| crystal | space group | theory | gravimetric heat capacity at constant volume (298 K) [J g⁻¹ K⁻¹] |
|---|---|---|---|
| monoclinic BaSrCuO3 | C2/m, monoclinic | DFT (r2SCAN) | 0.388 |